Calculated properties

With r2SCAN+rVV10, we obtain for Ag3SbCl8 (space group C222, no. 21) a heat of formation of -0.8 eV/atom. With r2SCAN meta-GGA, we obtain for Rb2Ba2UO6 (space group C2/m, no. 12) a heat of formation of -2.8 eV/atom. As measured, NbN (ε, hexagonal, P63/mmc) has a formation enthalpy of -234 kJ/mol. With r2SCAN meta-GGA, we obtain for ε-NbN (space group P63/mmc) a heat of formation of -1.3 eV/atom. With r2SCAN meta-GGA, we obtain for Sc2AuSe (space group Cmcm, no. 63) a heat of formation of -1.3 eV/atom. Calculations on SrNi2V2O8·2H2O (space group C2/m, no. 12) with r2SCAN+U yield a heat of formation of -1.9 eV/atom. With r2SCAN meta-GGA, we obtain for Sc2RhIrAl4 (space group Amm2, no. 38) a heat of formation of -0.9 eV/atom. Calculations on LiMnIrO6 (space group C2, no. 5) with r2SCAN meta-GGA yield a heat of formation of -1.3 eV/atom. With r2SCAN meta-GGA, we obtain for AgTeF5 (space group C2/c, no. 15) a heat of formation of -1.8 eV/atom. With r2SCAN meta-GGA, we obtain for Ba4LuRe2O12 (space group R-3m, no. 166) a heat of formation of -2.8 eV/atom. With r2SCAN+U+rVV10, we obtain for CsKNi2Cl8 (space group R-3, no. 148) a heat of formation of -1.2 eV/atom. With r2SCAN+U, we obtain for CrW2O6 (space group P3, no. 143) a heat of formation of -2.1 eV/atom. Calculations on NbWMn4 (space group F-43m, no. 216) with r2SCAN meta-GGA yield a heat of formation of 0.1 eV/atom. Calculations on CsRb2Cu2Cl6 (space group C2/m, no. 12) with r2SCAN+U+rVV10 yield a heat of formation of -1.5 eV/atom. Calculations on Sr5In2Sn (space group I4/mcm, no. 140) with r2SCAN meta-GGA yield a heat of formation of -0.5 eV/atom. With r2SCAN meta-GGA, we obtain for Nb2RhIrGe2 (space group Pm, no. 6) a heat of formation of -0.7 eV/atom. Calculations on CaIrInSn (space group Cmc21, no. 36) with r2SCAN meta-GGA yield a heat of formation of -0.6 eV/atom.